First-principles data

With r2SCAN, we obtain for a (201) slab of W3B2 [P4/mbm] (remark: on (201), next to W) a dissociation barrier of adsorbed H2O (r2SCAN) of 0.60 eV, a r2SCAN energy of H2O fragments coadsorbed on neighboring sites of -1.52 eV and an ETS(H2O dissociation, r²SCAN) of -0.246 eV.
Calculations on a (011) slab of D011 NiAl3 with r2SCAN (remark: on (011), O next to Al, H to Al and Ni) yield a dissociation barrier of adsorbed H2O (r2SCAN) of 0.38 eV and an ETS(H2O dissociation, r²SCAN) of -0.337 eV.
With r2SCAN, we obtain for the (0001) surface of Zr6N [P-3m1] (remark: on the first side of (0001), nearest to Zr) a dissociation barrier of adsorbed H2O (r2SCAN) of 0.02 eV.
With r2SCAN, we obtain for the (010) surface of Na3SnSb3 [P21/c] (remark: on (010), O next to Na, H to Sb) a dissociation barrier of adsorbed H2O (r2SCAN) of 0.82 eV, an ETS(H2O dissociation, r²SCAN) of -0.027 eV and a r2SCAN energy of H2O fragments coadsorbed on neighboring sites of -0.03 eV.
With r2SCAN, we obtain for a (001) slab of Hf2Ti2C3 [C2/m] (remark: on (001), O next to Hf and Ti, H to Hf) a dissociation barrier of adsorbed H2O (r2SCAN) of 0.03 eV.
Calculations on the (011) surface of NiPtGe2 [P21/m] with r2SCAN (remark: on (011), O next to Ge, H to Pt) yield a dissociation barrier of adsorbed H2O (r2SCAN) of 0.56 eV, an energy barrier for dissociating gaseous H2O on the surface (r²SCAN) of 0.30 eV and an ETS(H2O dissociation, r²SCAN) of 0.296 eV.
With r2SCAN, we obtain for a (110) slab of double perovskite Sr2MgWO6 [I4/m] (remark: on (110), O next to Mg and Sr, H to Mg, O and Sr) a dissociation barrier of adsorbed H2O (r2SCAN) of 0.05 eV and an ETS(H2O dissociation, r²SCAN) of -1.10 eV.
Calculations on a (102) slab of stannite-type Cu2HgSiTe4 with r2SCAN (remark: on (102), O next to Si, H to Te) yield a dissociation barrier of adsorbed H2O (r2SCAN) of 0.59 eV, an ETS(H2O dissociation, r²SCAN) of -0.16 eV and a r2SCAN energy of H2O fragments coadsorbed on neighboring sites of -0.99 eV.
With r2SCAN, we obtain for a (20-21) slab of YIr3Ga2 [P6/mmm] (remark: on (20−21), O next to Y, H to Ir and Y) a dissociation barrier of adsorbed H2O (r2SCAN) of 0.28 eV, a r2SCAN energy of H2O fragments coadsorbed on neighboring sites of -1.89 eV and an ETS(H2O dissociation, r²SCAN) of -0.88 eV.
With r2SCAN, we obtain for a (121) slab of Cu3Au2 [P4/m] (remark: on (121), O next to Cu, H to Au and Cu) a dissociation barrier of adsorbed H2O (r2SCAN) of 0.98 eV, an energy barrier for dissociating gaseous H2O on the surface (r²SCAN) of 0.58 eV, a r2SCAN energy of H2O fragments coadsorbed on neighboring sites of -0.10 eV and an ETS(H2O dissociation, r²SCAN) of 0.576 eV.
Calculations on the (10-1) surface of HfTi3N [C2/m] with r2SCAN (remark: on (10−1), next to Ti) yield a dissociation barrier of adsorbed H2O (r2SCAN) of 0.12 eV, an ETS(H2O dissociation, r²SCAN) of -1.123 eV and a r2SCAN energy of H2O fragments coadsorbed on neighboring sites of -3.76 eV.
With r2SCAN, we obtain for the (110) surface of Ta3Ge [I-4] (remark: on (110), next to Ta) a dissociation barrier of adsorbed H2O (r2SCAN) of 0.31 eV, a r2SCAN energy of H2O fragments coadsorbed on neighboring sites of -2.50 eV and an ETS(H2O dissociation, r²SCAN) of -0.654 eV.
With r2SCAN, we obtain for a (111) slab of NiCu3 [Pm-3m] (remark: on (111), nearest to Ni) a dissociation barrier of adsorbed H2O (r2SCAN) of 0.92 eV, an energy barrier for dissociating gaseous H2O on the surface (r²SCAN) of 0.48 eV, a r2SCAN energy of H2O fragments coadsorbed on neighboring sites of -0.57 eV and an ETS(H2O dissociation, r²SCAN) of 0.478 eV.
Calculations on a (211) slab of bcc Ta with r2SCAN (remark: on (211)) yield a dissociation barrier of adsorbed H2O (r2SCAN) of 0.19 eV, an ETS(H2O dissociation, r²SCAN) of -0.745 eV and a r2SCAN energy of H2O fragments coadsorbed on neighboring sites of -3.17 eV.
Calculations on a (201) slab of Mn2Zn5Ga [Pbam] with r2SCAN (remark: on (201), O next to Mn, H to Mn and Zn) yield a dissociation barrier of adsorbed H2O (r2SCAN) of 1.14 eV, an energy barrier for dissociating gaseous H2O on the surface (r²SCAN) of 0.77 eV and an ETS(H2O dissociation, r²SCAN) of 0.768 eV.
Calculations on a (110) slab of ordered Hf0.5Zr0.5Tc [Fm-3m] with r2SCAN (remark: on (110), O next to Hf, H to Hf and Tc) yield a dissociation barrier of adsorbed H2O (r2SCAN) of 0.18 eV and an ETS(H2O dissociation, r²SCAN) of -0.514 eV.